Crystal; Space group; Method; V/N [Å³ per atom]
monoclinic CaPdAl3; No. 11; r2SCAN; 19.3
monoclinic MgICl; No. 11; r2SCAN+rVV10; 29.4